Computed values

Ba3In3Al2 [Cmcm] was studied in DFT-r2SCAN, where its N(EF) equals 0.41 per eV per atom. HfCrFe [Imma] was studied in DFT-r2SCAN, where its unsigned quadrupole coupling constant (QCC) of Cr equals 10.5 MHz, its highest nuclear quadrupole resonance frequency of chromium equals 5.27 MHz, its electric field gradient Vzz at Fe equals -3.93 ×10²¹ V/m² and its iron electric field gradient (EFG) asymmetry parameter equals 0.45.